Compound	Symmetry	Case	Functional	Remark	Result
B3PAsSb	Cm	neutral Sb vacancy, 36-atom cell	HLE16	-	net spin magnetisation per cell 0.997 Bohr magnetons; maximum atom-resolved spin moment 0.440 Bohr magnetons
LiLa₂FeO₆	#148	Au replacing Li (Au(Li)), 1/4 substitution	HISS	not the ground state	calculated energy gap between occupied and unoccupied states 2.682 eV; net spin magnetisation per cell 14 Bohr magnetons; maximum atom-resolved spin moment 3.442 Bohr magnetons
Sc₅SiTe₄	#87	(100)-oriented surface, 13.6-Å-thick slab	GGA-PBEsol	-	electron work function 3.33 eV
ordered Cd₀.₈₇₅Hg₀.₁₂₅Se₀.₈₇₅Te₀.₁₂₅	#8	neutral missing Se atom (v(Se)) (site 7 of 7), 32-site supercell, all Δμ = 0 relative to the elemental phases	GGA-PBEsol	-	ΔEf 2.75 eV
Na₆CdGe₂	#12	Sb replacing Cd (Sb(Cd)), 1/4 substitution	GGA-PBEsol	-	D(E) averaged from about 0.4 eV below to about 0.4 eV above EF 0.291 states/eV per atom
TiNb	-	(110) film, about 10 Å thick, with Al for the outermost Nb	HSE	-	D(E) averaged from about 0.2 eV below to about 0.2 eV above EF 0.795 states/eV per atom
ordered Mg₀.₂₅Cd₀.₅Hg₀.₂₅Te	#160	-	PET-OMat-S (machine-learned potential)	without LO-TO splitting	highest Γ-point phonon frequency 250 cm-1
MgMnAu₂	-	film with its surfaces parallel to the (110) planes, ≈9-Å-thick layer	HSE	-	magnetic moment per atom 1.16 μB/atom
ordered BeZnTe₁.₅Se₀.₅	#6	-	DD-r²SCANH	-	calculated VBM–CBM gap 2.58 eV
ordered In₀.₅Al₀.₅S	#46	-	GGA-PBEsol	-	directional harmonic mean hole mass ⟨1/mh*⟩⁻¹ 0.499 mₑ; isotropic shear modulus μ (Hill approximation) 22.05 GPa; modulus of elasticity (Hill average) 54.78 GPa; Voigt-Reuss-Hill Poisson ratio ν_VRH 0.242; longitudinal sound velocity vl (polycrystalline) 4.178 km s⁻¹
Sc2Ga2AlN5	R3m	-	DD-r²SCANH+SOC	-	calculated largest energy gap near the Fermi level 2.708 eV; calculated energy gap between occupied and unoccupied states 2.708 eV
InGa3Sb4	Pm	Sn substituting for Ga (site 2 of 3), 1 in 12	r²SCAN+SOC	doubtful: it includes the strain energy of another functional's geometry	ΔE_sub 0.86 eV
Rh₇Pd	#225	Au replacing Pd (Au(Pd)), 1/4 substitution	r²SCAN	-	ΔE_sub 0.52 eV
MgCu₅	#155	(101̄0)-oriented surface, 5.2-Å-thick slab	HSE	-	calculated VBM–CBM gap 0.00 eV
Y₄SeS₂	#166	-	GGA-PBEsol	-	D(E) averaged from about 0.2 eV below to about 0.2 eV above EF 0.563 states/eV per atom
BaAs3	P21/c	(001) surface, 8.5 Å film	r²SCAN	-	conduction band minimum below the vacuum level 3.37 eV
VCo₆Ge	#123	neutral missing vanadium atom (Va(V)), calculated in a cell of 32 atoms	PBEsol+DMFT	-	largest paramagnetic-state d-shell local moment at long times 0.776 Bohr magnetons; largest instantaneous d-shell magnetic moment 1.897 Bohr magnetons
BaIrAlO₆	#149	-	r²SCAN+D3(BJ)	-	formation energy -1.94 eV/atom
InAl₂AsSb₂	#44	-	GGA-PBEsol	-	longitudinal sound velocity vl (polycrystalline) 4.455 km s⁻¹; transverse wave speed cT in a polycrystalline solid 2.468 km s⁻¹; θD from elastic constants 267.8 K
CaCo₆As₄	#187	Ni replacing Co (Ni(Co)) (11-fold site), 1/18 substitution	HSE	doubtful: the cells may differ in a second way, such as a distortion that only some of them made, so their differences needn't come from the stated change	ΔE_sub -0.66 eV
CaNi₄Sb₂	#136	(100)-oriented surface, 11.3-Å-thick slab	DFT-LDA	doubtful: it includes the strain energy of another functional's geometry	surface energy per unit area 1.13 J m⁻²
RhGaSe₃	#11	two-dimensional (2D) nanosheet, 3-layer-thick film	TASK	-	conduction band minimum below the vacuum level 4.50 eV
Sc₃P₂	#62	Sb replacing P (Sb(P)) (7-fold site), 1/16 substitution	HSE	-	D(E) averaged from about 0.4 eV below to about 0.4 eV above EF 0.482 states/eV per atom
BiSb₅Te₉	#156	Sn replacing Bi (Sn(Bi)), 1/4 substitution	r²SCAN+D3(BJ)	-	unit cell dimension a 4.286 Å; c lattice constant 30.97 Å; average distance from the dopant site to its 6 nearest neighbors 3.102 Å; ΔV/V (per-atom volumes) -0.807 %